r²SCAN+SOC gives a neutral tungsten-on-aluminum antisite defect (next to 6 Al and 6 Ti) in Ti₃WAl₂C₂ [P3m1, No. 156] (32-atom cell) an electronic DOS in a window of about ±0.4 eV centered on the Fermi energy of 0.455 states/eV per atom.

r2SCAN predicts that Ga substituting for In (10-fold site) in Ag4In5 [C2/m] (1 in 15) has an electronic DOS in a window of about ±0.4 eV centered on the Fermi energy of 0.295 states/eV per atom.

vdW-DF2 predicts that an aluminum atom occupying a gallium lattice site in MgAu₂Ga [P6₃/mmc, No. 194] (1 in 8) has an electronic DOS in a window of about ±0.4 eV centered on the Fermi energy of 0.224 states/eV per atom.

PBEsol gives Cu₃GeO₄ [Pmn2₁, No. 31] an electronic DOS in a window of about ±0.4 eV centered on the Fermi energy of 0.540 states/eV per atom, a degree of spin polarisation around E_F of -34.52 % and a maximum atom-resolved spin moment of 0.264 μ_B.

PBEsol gives ZrIr₆Al₅ [Cmmm, No. 65] an electronic DOS in a window of about ±0.4 eV centered on the Fermi energy of 0.270 states/eV per atom.

optB88-vdW predicts that V2Cr3 [I4/mmm] has an electronic DOS in a window of about ±0.4 eV centered on the Fermi energy of 0.780 states/eV per atom.

rev-vdW-DF2 predicts that LaSnSe [P4/nmm, No. 129] has an electronic DOS in a window of about ±0.4 eV centered on the Fermi energy of 0.504 states/eV per atom.

LDA gives Y₄InGa₃Al₈ [I4/mmm, No. 139] an electronic DOS in a window of about ±0.4 eV centered on the Fermi energy of 0.353 states/eV per atom.

HSE06 gives an arsenic atom occupying a germanium lattice site in Ti₅Ge₂Bi [Fmmm, No. 69] (1 in 8) an electronic DOS in a window of about ±0.4 eV centered on the Fermi energy of 0.659 states/eV per atom.

PBEsol gives a hafnium atom occupying a bismuth lattice site in La₂BiO₂ [I4/mmm, No. 139] (1 in 5) an electronic DOS in a window of about ±0.4 eV centered on the Fermi energy of 0.271 states/eV per atom.

r2SCAN predicts that CaPtSn [P31m, No. 157] has an electronic DOS in a window of about ±0.4 eV centered on the Fermi energy of 0.433 states/eV per atom.

HSEsol gives a neutral Cu-on-Ag antisite in AgCu4In [F-43m] (24-atom cell) an electronic DOS in a window of about ±0.4 eV centered on the Fermi energy of 0.282 states/eV per atom.

HSE06 predicts that an arsenic atom occupying a germanium lattice site in A15 V₃Ge (1 in 8) has an electronic DOS in a window of about ±0.4 eV centered on the Fermi energy of 0.834 states/eV per atom.

WC predicts that Cl substituting for Se in Zr3Ti3CoSe2 [P-62m] (25% Cl) has an electronic DOS in a window of about ±0.4 eV centered on the Fermi energy of 0.813 states/eV per atom.

HSE06 gives Ta6Cr5Mn [Immm] an electronic DOS in a window of about ±0.4 eV centered on the Fermi energy of 0.784 states/eV per atom.

LDA gives CoNi2AgAl4 [P4/mmm] an electronic DOS in a window of about ±0.4 eV centered on the Fermi energy of 0.502 states/eV per atom and a maximum atom-resolved spin moment of 0.000 μ_B.